Calculated properties

r2SCAN with spin–orbit coupling predicts that C10H8FNO4 [P-1, triclinic] has a r2SCAN gap with SOC of 1.67 eV.

r2SCAN with spin–orbit coupling predicts that K4Ge9O20 [I41/a, tetragonal] has a r2SCAN gap with SOC of 4.01 eV.